Computed values

r2SCAN gives GaBNP in Pmc21 (on the lattice of AlBNP) a mean nearest-neighbour distance of 1.786 Å and an average nearest-neighbor distance at the 2-coordinate Ga site of 1.980 Å.
r2SCAN gives tetragonal MgAgAs in #129 (keeping the MgAgSb lattice) a mean nearest-neighbour distance of 2.786 Å and an average nearest-neighbor distance at the 9-coordinate As site of 2.979 Å.
r2SCAN gives orthorhombic Sr₂CdSi in #38 (keeping the Sr₂InSi lattice) a mean nearest-neighbour distance of 3.048 Å and an average nearest-neighbor distance at the 2-coordinate Cd site of 2.694 Å.
r2SCAN predicts that Cs2KAt3 in P-3m1 (on the lattice of Rb2KAt3) has a mean nearest-neighbour distance of 3.699 Å and an average nearest-neighbor distance at the 6-coordinate Cs site of 3.829 Å.
r2SCAN predicts that cubic In₃Li in #221 (keeping the In₃Ga lattice) has a mean nearest-neighbour distance of 3.243 Å and an average nearest-neighbor distance at the 12-coordinate Li site of 3.243 Å.
HSE06 predicts that B2NP in P3m1 (+3% biaxial strain in the (10-10) plane, other dimensions held) has a mean nearest-neighbour distance of 1.706 Å, a minimum first-shell distance around N of 1.628 Å and a largest N–ligand distance in the first coordination shell of 1.786 Å.
r²SCAN+rVV10 gives rhombohedral SnSb₂Te₄ in #166 (-1.5% uniaxial deformation along [11̄00], cell otherwise fixed) a mean nearest-neighbour distance of 3.034 Å, a minimum first-shell distance around Sn of 3.109 Å and a largest Sn–ligand distance in the first coordination shell of 3.121 Å.
r2SCAN gives tetragonal CuInTe₂ in #122 (+3.6% shear deformation between [110] and [001]) a mean nearest-neighbour distance of 2.637 Å, a minimum first-shell distance around In of 2.814 Å and a largest In–ligand distance in the first coordination shell of 2.840 Å.
PBEsol predicts that cubic Li₂CuSb in #216 (keeping the Li₂PtSb lattice) has a mean nearest-neighbour distance of 2.718 Å and an average nearest-neighbor distance at the 8-coordinate Cu site of 2.718 Å.
r2SCAN predicts that B1 NaBr (+3.38% shear deformation between [110] and [001]) has a mean nearest-neighbour distance of 2.974 Å, a minimum first-shell distance around Na of 2.974 Å and a largest Na–ligand distance in the first coordination shell of 2.974 Å.
r2SCAN predicts that monoclinic CsRbScInO₄ in #10 (keeping the CsRbTlInO₄ lattice) has a mean nearest-neighbour distance of 2.418 Å and an average nearest-neighbor distance at the 6-coordinate Sc site of 2.233 Å.
PBEsol predicts that tetragonal Al₃N₂As in #119 (keeping the Ga₃N₂As lattice) has a mean nearest-neighbour distance of 2.059 Å and an avg. 1NN shell distance (Al site) of 1.994 Å.